PET-OMat-S (machine-learned potential) predicts that a 2D sheet of CrSBr (in-plane uniaxial ε = -1.2%, ⊥ shortest lattice translation) has a total energy per atom referenced to zero strain of 1.308 meV per atom and a 2D uniaxial stress σ (positive in tension) of -1.271 N/m. PBE predicts that LaLuAl2O6 in P4/mmm, tetragonal has a CBM effective mass of 0.53 m0.